{"formula": "VHfO4", "sg": "P2/c", "xc": "r2SCAN+U", "volumetric mass density [g/cm^3]": 7.90, "formation energy ΔEcp relative to the most competing phases [meV/atom]": 13}
{"formula": "Ni2O5P", "sg": "I41/amd", "xc": "r2SCAN meta-GGA", "volumetric mass density [g/cm^3]": 4.61, "formation energy ΔEcp relative to the most competing phases [meV/atom]": -5, "cohesive energy Ec [eV/atom]": 5.07, "DOS at the Fermi level [per eV per atom]": 0.09}
{"formula": "SnMgF6", "sg": "R-3", "xc": "r2SCAN meta-GGA", "volumetric mass density [g/cm^3]": 3.99, "formation energy ΔEcp relative to the most competing phases [meV/atom]": -94, "cohesive energy Ec [eV/atom]": 4.45}
{"formula": "ScNaCl4", "sg": "Pbcn", "xc": "r2SCAN+rVV10", "volumetric mass density [g/cm^3]": 2.36, "formation energy ΔEcp relative to the most competing phases [meV/atom]": 1, "cohesive energy Ec [eV/atom]": 4.14}
{"formula": "HgNiPr", "sg": "Cmcm", "xc": "r2SCAN meta-GGA", "volumetric mass density [g/cm^3]": 10.03, "DOS at the Fermi level [per eV per atom]": 0.71}
{"formula": "τ-Co21Ta2B6", "xc": "r2SCAN meta-GGA", "volumetric mass density [g/cm^3]": 9.69, "formation energy ΔEcp relative to the most competing phases [meV/atom]": 10, "cohesive energy Ec [eV/atom]": 5.46, "DOS at the Fermi level [per eV per atom]": 0.72}
{"formula": "Ga3Co2Li3", "sg": "P-62m", "xc": "r2SCAN meta-GGA", "volumetric mass density [g/cm^3]": 5.33, "cohesive energy Ec [eV/atom]": 3.04}
{"formula": "AuLuGe", "sg": "P63mc", "xc": "r2SCAN meta-GGA", "volumetric mass density [g/cm^3]": 12.35, "formation energy ΔEcp relative to the most competing phases [meV/atom]": -66, "cohesive energy Ec [eV/atom]": 4.70, "DOS at the Fermi level [per eV per atom]": 0.11}
{"formula": "PbLiRbO3", "sg": "P21/m", "xc": "r2SCAN+rVV10", "volumetric mass density [g/cm^3]": 6.28, "cohesive energy Ec [eV/atom]": 3.78}
{"formula": "Ga3YN4", "sg": "Cm", "xc": "r2SCAN meta-GGA", "volumetric mass density [g/cm^3]": 5.66, "formation energy ΔEcp relative to the most competing phases [meV/atom]": 220, "cohesive energy Ec [eV/atom]": 4.73}
{"formula": "RhNiP", "sg": "P4/nmm", "xc": "r2SCAN meta-GGA", "volumetric mass density [g/cm^3]": 9.00, "formation energy ΔEcp relative to the most competing phases [meV/atom]": -24, "cohesive energy Ec [eV/atom]": 5.20, "DOS at the Fermi level [per eV per atom]": 0.12}
{"formula": "Th4BS3", "sg": "Cmmm", "xc": "r2SCAN meta-GGA", "volumetric mass density [g/cm^3]": 9.16, "formation energy ΔEcp relative to the most competing phases [meV/atom]": 3, "cohesive energy Ec [eV/atom]": 6.51, "DOS at the Fermi level [per eV per atom]": 0.53}
{"formula": "Cu13Ni3", "sg": "Amm2", "xc": "r2SCAN meta-GGA", "volumetric mass density [g/cm^3]": 9.27, "formation energy ΔEcp relative to the most competing phases [meV/atom]": 27, "cohesive energy Ec [eV/atom]": 4.01, "DOS at the Fermi level [per eV per atom]": 0.45}
{"formula": "BaCaSi", "sg": "Pnma", "xc": "r2SCAN meta-GGA", "volumetric mass density [g/cm^3]": 3.44, "formation energy ΔEcp relative to the most competing phases [meV/atom]": -39, "cohesive energy Ec [eV/atom]": 3.46}
{"formula": "PtVO4", "sg": "I41md", "xc": "r2SCAN meta-GGA", "volumetric mass density [g/cm^3]": 8.30, "formation energy ΔEcp relative to the most competing phases [meV/atom]": 37, "cohesive energy Ec [eV/atom]": 5.27}
{"formula": "sulvanite NbCu3Te4", "sg": "P-43m", "xc": "r2SCAN+rVV10", "volumetric mass density [g/cm^3]": 6.40, "formation energy ΔEcp relative to the most competing phases [meV/atom]": -77, "cohesive energy Ec [eV/atom]": 3.98}
{"formula": "Er2Cu(SO4)2(TeO3)2", "sg": "P-1", "xc": "r2SCAN+U", "volumetric mass density [g/cm^3]": 5.68, "formation energy ΔEcp relative to the most competing phases [meV/atom]": -12}
{"formula": "V8Sr16O31", "sg": "P1", "xc": "r2SCAN+U", "volumetric mass density [g/cm^3]": 5.12}
{"formula": "ZnMg4O5", "sg": "C2/m", "xc": "r2SCAN meta-GGA", "volumetric mass density [g/cm^3]": 4.30, "formation energy ΔEcp relative to the most competing phases [meV/atom]": 18, "cohesive energy Ec [eV/atom]": 4.94}
{"formula": "Ba2Sc2O5", "sg": "Ima2", "xc": "r2SCAN meta-GGA", "volumetric mass density [g/cm^3]": 5.03, "formation energy ΔEcp relative to the most competing phases [meV/atom]": 33, "cohesive energy Ec [eV/atom]": 6.33}
{"formula": "ScLiSe2", "sg": "R-3m", "xc": "r2SCAN+rVV10", "volumetric mass density [g/cm^3]": 4.29, "formation energy ΔEcp relative to the most competing phases [meV/atom]": -70, "cohesive energy Ec [eV/atom]": 4.65}
{"formula": "WZrO4", "sg": "P-1", "xc": "r2SCAN meta-GGA", "volumetric mass density [g/cm^3]": 8.06, "formation energy ΔEcp relative to the most competing phases [meV/atom]": 109, "cohesive energy Ec [eV/atom]": 6.97}
{"formula": "RbAlP", "sg": "C2/m", "xc": "r2SCAN meta-GGA", "volumetric mass density [g/cm^3]": 3.07, "formation energy ΔEcp relative to the most competing phases [meV/atom]": 58, "cohesive energy Ec [eV/atom]": 3.16}
{"formula": "Ti6ON2", "sg": "P-31m", "xc": "r2SCAN meta-GGA", "volumetric mass density [g/cm^3]": 4.99, "formation energy ΔEcp relative to the most competing phases [meV/atom]": 15, "cohesive energy Ec [eV/atom]": 6.12, "DOS at the Fermi level [per eV per atom]": 0.67}